{"formula": "amorphous Na2Si2O5 network", "case": "reaction Na-O + H2O → Na-OH + H-O of one molecule with one Na-O bond, at one 2.23 Å bond picked as typical, with the attacked Na bonded to 5 O, and the leaving O to 1 Si and 3 Na at angles of 97°, 97° and 134° to the bond, with the molecule beside it, before it reacts", "xc": "r²SCAN+rVV10", "remark": "a learned potential made the glass; other bonds change too", "Bader effective charge of the Na being attacked [e]": 0.87, "Bader charge on the leaving O atom [e]": -1.61, "net Bader charge on the reacting molecule's O [e]": -1.35, "QTAIM charge of the transferred H atom [e]": 0.61}